DFT results

Task: estimate the r2SCAN on HSE06 geometries result for Cd_i in diamond cubic Si (charge +1, spin 1/2, about Td symmetry, nucleus: Si with 4 Si at 2.35 to 2.36 Å, 4.55 Å from the atom with the most spin, mean of 12 alike) (remark: this charge is never the stable one; probably depends on the cell's size; the isotropic part lacks core polarization).
Answer: isotropic part of the ²⁹Si hyperfine tensor -2.05 MHz and anisotropic ²⁹Si hyperfine constant b (A∥ = a + 2b) -0.92 MHz

Q: What does scalar-relativistic Hartree-Fock give for a single gas-phase pair of neutral Sn and Hg atoms (lowest potential curve found, separated-atom asymptote set to zero) (remark: not checked against measurements)?
A: The interatomic potential energy U(r) at r = 0.9 Å is 533.7 eV, the interatomic potential energy U(r) at r = 1 Å is 342.0 eV, the interatomic potential energy U(r) at r = 1.1 Å is 224.5 eV, the interatomic potential energy U(r) at r = 1.2 Å is 147.8 eV, the interatomic potential energy U(r) at r = 1.3 Å is 96.62 eV and the interatomic potential energy U(r) at r = 1.4 Å is 63.15 eV.

Task: estimate the HSE06+rVV10 on r2SCAN+rVV10 geometries result for one chromium atom on an unsupported, defect-free monolayer of 1H-WS2 (adsorption minimum, periodically repeated 81-atom sheet).
Answer: highest occupied molecular orbital (HOMO) energy with respect to the vacuum on the atom's side of the sheet -4.11 eV and LUMO energy relative to the vacuum level on the atom's side -3.73 eV

Q: What does r2SCAN with half a core hole give for an O atom (neighbours Zn at 1.93 Å (which has 4 O), Zn at 2.04 Å (5 O), In at 2.12 Å (5 O)) in amorphous InGaZnO4 (defect-free, quenched sample 3, 1 eV broadening, energy scale calibrated to ZnO's measured peak) (remark: such values missed their lab check; a learned potential made the glass)?
A: The rising-edge energy at 0.25 Mb in the O K-edge absorption spectrum is 530.73 eV, the O K-edge XAS centroid (528–548 eV) is 538.40 eV, the oxygen K-edge absorption peak energy (1st of 3 peaks) is 533.9 eV, the hν at the 2nd of 3 O K-edge absorption maxima is 535.8 eV and the energy of the 3rd of 3 absorption maxima at the oxygen K edge is 538.7 eV.

Q: What does HSE06 give for Pt_i in low quartz (SiO2) (ground-state structure at each charge state q) (remark: the supercell may bias an open shell's anisotropy; not checked against measurements)?
A: The dΔE_f/dε for (001) in-plane biaxial strain (positive in tension), q = +1, ε_F = 0 at the VBM is -72 meV/%, the lowest slope of formation energy vs. tensile strain among defect orientations, uniaxial stress along [100], charge +1, Fermi level at the valence band maximum is -50 meV/% and the upper limit over orientations of the formation energy vs. tensile strain slope, uniaxial stress along [100], charge +1, Fermi energy at the valence band edge is -14 meV/%.

Q: What does ωB97M-V//ωB97X-D3(BJ) give for the gas-phase dissociation nBu → CH3CH2CH2CH + H (parent molecule: butyl radical) (remark: not checked against measurements; a ground state's spin is unsure)?
A: The bond dissociation energy (BDE) at 0 K is 4.59 eV.

Q: What does PBE0-D3(BJ)/SMD//B3LYP-D4 give for the breaking of the Nb-O bond in a cluster model of Nb2O5, NbO(OH)2-ONbO(OH)2, on reaction with HF2⁻ in the aqueous phase (3 extra explicit H2O, [etchant] = 1 M, incoming ligand coordinates to the metal first) (remark: this method missed its lab check; includes the metal's uptake of water; the metal may hold too few waters; forms with a further bridge, which can be much lower, were left out)?
A: The relative Gibbs energy of the pre-reactive complex (25 °C, separated reactants as zero) is -3.3 kJ/mol, the Gibbs free energy of the first intermediate (bond intact, new non-water ligand on the metal) relative to the separated reactants at 25 °C is -39.6 kJ/mol, the ΔG_TS2 relative to the free reactants (Nb-F bond forming, T = 25 °C) is -18.3 kJ/mol, the ΔG(separated reactants → Int2) at 25 °C, with the bond still intact and a new ligand other than water on the metal is -62.5 kJ/mol, the ΔG(TS3, H transfer) vs. separated reactants at 25 °C is -30.6 kJ/mol and the G(INT3) − G(separated reactants) at 25 °C with the bond intact and a new non-water group bound to the metal is -43.6 kJ/mol.

Q: What does HSE06 give for Pd on Zn's site in wurtzite ZnO (P63mc)?
A: The ZPL (e⁻ capture at q = +1) is 1.34 eV, the lattice relaxation energy for electron capture by the +1 charge state is 0.77 eV, the ⟨ħω⟩ (e⁻ capture, initial q = +1) is 65 meV, the lower bound on the Huang–Rhys factor S for electron capture in charge state +1 is 11.9 and the classical electron capture barrier for charge state +1 is 0.10 eV.

Q: What does optB88-vdW on rev-vdW-DF2 geometries give for an ordered monolayer of the carboxylic acid C7H6O2 (R-COOH → RCOO* + ½ H2, R = phenyl) on unmodified molybdenum (110) (4.77 molecules/nm², 2 per cell) (remark: not checked against measurements; a carboxylate has bent over, and binds through its carbon too)?
A: The energy of reaction per attached molecule starting from the unfunctionalised substrate and the gas (negative if downhill) is -2.72 eV.

Task: estimate the LAK on r2SCAN geometries result for a Zn atom (neighbours O at 1.97, 1.97 and 2.07 Å; nearest metal Ga at 2.79 Å; 1.37 Å from the defect) at an O vacancy (charge +1; the missing O was bonded to 1 Ga and 3 Zn; nearest metals Zn at 1.4 Å, Ga at 1.6 Å, Ga at 3.2 Å, Zn at 3.2 Å and Ga at 3.6 Å) in In-Ga-Zn oxide (amorphous, 1:3:2 metal atomic ratio) (remark: a learned potential made the glass; this form is never the stable one in HSE06).
Answer: s-like net spin within the atom's PAW radius 0.077 electrons, p spin population ρ_p inside the atom's PAW sphere 0.067 electrons and d-orbital spin population in the atom's PAW sphere 0.003 electrons

Task: estimate the RPBE on rescaled r2SCAN geometries result for an isolated [110] wire in vacuum, 1.15 nm in diameter, of Cu (Fm-3m) (23 atoms/cell) (remark: this method missed its lab check on elements' work functions).
Answer: Φ 4.35 eV

Q: What does optB88-vdW//r2SCAN+rVV10 give for the reaction Ru(tmm)(CO)3 → Ru(tmm)(CO)2* + CO (Ru(tmm)(CO)3 = tricarbonyl(trimethylenemethane)ruthenium) at a full inhibitor layer of (dimethylamino)trimethylsilane (bound by SiMe3(NMe2) + H* → SiC3H9* + C2H7N; 2.5 per nm²) on a-Si2N2O (NH2: 1.7 nm⁻², OH: 3.4 nm⁻², NH: 3.4 nm⁻²) (1.18 nm² surface unit cell) (remark: not checked against measurements; a spectator ligand has slipped on or left its metal; from a constrained structure, not a true saddle; its edge-sharing tetrahedra may be unusually reactive; one patch of a glass that a learned potential made; the slab has a lower form)?
A: The transition-state level, with the zero of energy at the separated reactants is 2.06 eV, the activation barrier relative to the adsorbed state is 2.67 eV and the E_TS(inhibited) − E_TS(uninhibited), each at its best site is 1.33 eV.

Q: What does r2SCAN-D4//ωB97X-D3(BJ) give for the gas-phase dissociative electron attachment e⁻ + SnMeI → SnI + CH3⁻ (remark: not checked against measurements)?
A: The thermochemical reaction threshold ΔE(0 K) is 2.22 eV.

Q: What does a collision-limit estimate on CCSD(T)//PBE0-D3(BJ) give for the gas-phase reaction Zr(NHMe)4 → Zr(NHMe)3 + NHMe (remark: not checked against measurements)?
A: The upper-limit estimate of log10(k_∞ / s⁻¹) at T = 200 °C is -23.3, the upper-limit estimate of log10(k_∞ / s⁻¹) at T = 300 °C is -15.9 and the upper-limit estimate of log10(k_∞ / s⁻¹) at T = 400 °C is -10.7.

Task: estimate the PBEsol on HSE06 geometries result for the O_i–Vac_Si pair in 4H-SiC (P63mc) (4H polytype, charge +1, spin 1/2, on the hexagonal site of Si, about Cs symmetry, nucleus: O with 3 C at 1.65 to 1.66 Å, part of the defect, 2.6 Å from the atom with the most spin) (remark: a lower, rearranged state exists).
Answer: ¹⁷O hyperfine coupling (A_xx + A_yy + A_zz)/3 -123 MHz, ¹⁷O dipolar hyperfine coupling T (A∥ = a_iso + 2T) -3.34 MHz, C_Q(¹⁷O) 13.8 MHz and site spin magnetisation (Voronoi-cell integration) 0.046 electrons

Task: estimate the RPBE//rev-vdW-DF2 result for the reaction Ni(Me-amd)* → Ni(CH3NC(CH3)NCH2)* + H* on Ni/Si-terminated NiSi(111) (Me-amd: N,N'-dimethylacetamidinate) (remark: this method puts whole depositions too far uphill).
Answer: ΔE_r (each adsorbed species calculated separately) -0.27 eV

Q: What does ωB97M-V//PBE0-D3(BJ) give for the gas-phase reaction AlH(CH3)F → AlHF + CH3 (remark: not checked against measurements)?
A: The Δ_rH(298 K) is 357.8 kJ/mol.

Q: What does r2SCAN+rVV10 on rescaled rev-vdW-DF2 geometries give for a layer of atomic O on the Rh(111) surface (O coverage of 10.6 atoms/nm²) (remark: the same calculation in rev-vdW-DF2 missed its lab check on pure metals; the slab may have a lower magnetic state)?
A: The mean adsorption energy per O atom (O taken from gaseous H2O minus H2, negative if exothermic) is 0.66 eV.

Task: estimate the HSE06 on r2SCAN+rVV10 geometries result for Pca2₁ Hf0.5Zr0.5O2 with 6.25% Gd on cation sites, compensated by vacancies on 1.56% of O sites ((001) film, equibiaxial strain -2%, one SQS realization (Hf15Zr15Gd2O63), lowest unconstrained path found for polarization switching in 32 f.u.) (remark: not checked against measurements; the path passes a structure below both polar states).
Answer: ferroelectric switching energy barrier 30.7 meV per formula unit

Q: What does PBEsol on r2SCAN+rVV10 geometries give for a vacuum-separated Hf0.5Zr0.5O2 (010) slab containing 6 cation planes and constructed from the non-centrosymmetric orthorhombic structure (space group Pca2_1) (polar c axis, alternating Hf and Zr planes, 2×1 supercell, clean surfaces) (remark: not checked against measurements)?
A: The surface energy per unit area (mean of both faces) is 1.64 J/m^2, the E_rel (reference: bulk monoclinic P21/c) is 508.4 meV per cation, the parent-crystal ΔE vs. bulk monoclinic (P21/c) is 55.2 meV per cation and the absolute vacuum-level difference between the two surfaces is 0.00 eV.

Task: estimate the rev-vdW-DF2 result for the reaction CH3N(C)CH2CH2N(CH3)CH3* → CH3N(C)CH2CH2N(CH2)CH3* + H* on Al/Ni-terminated NiAl(110) (remark: this method missed its lab check).
Answer: activation energy (E_a) relative to the adsorbed reactant state 1.41 eV

Task: estimate the ωB97X-D3(BJ) result for gaseous Rh(C2H4) (name: (ethylene)rhodium).
Answer: ZPE 1.438 eV, harmonic wavenumber of the lowest-frequency vibration 419 cm⁻¹ and highest ν_harm 3199 cm⁻¹

Q: What does HSE06 give for Ru_Y in YAG (Y3Al5O12)?
A: The q_max (stable charge states) is 2 e.

Task: estimate the HSE06 on r2SCAN geometries result for the metal with the most spin at an O vacancy holding one H (charge 0; with one electron trapped on metals) in In-Ga-Zn oxide (amorphous, 1:1:2 metal atomic ratio) (remark: not checked against measurements; a learned potential made the glass; this method's Ga and In couplings were 30 to 70% too small in two measured radicals; the isotropic part lacks core polarization; such forms are almost never the stable ones; most sites may ionize in a larger cell).
Answer: isotropic ¹¹⁵In hyperfine coupling (mean over 9 sites where that is In) 4179 MHz, minimum isotropic ¹¹⁵In hyperfine coupling constant among 9 sites where that atom is In 2199 MHz, A_iso(¹¹⁵In) (max. of 9 sites where that metal is In) 6465 MHz and scatter (1σ) of the isotropic ¹¹⁵In hyperfine coupling (over 9 sites where that is In) 1578 MHz